According to r²SCAN, O3-NaScO2 [R-3m] has an elongation of the equilibrium shape of 1, a flatness of the equilibrium shape of 1.02, a share of the equilibrium shape on its main form of face of 91 %, a mean surface energy of the equilibrium shape of 0.89 J/m², a formation energy of a 5 nm particle of -3.020 eV per atom and a sphericity of the equilibrium shape of 0.826.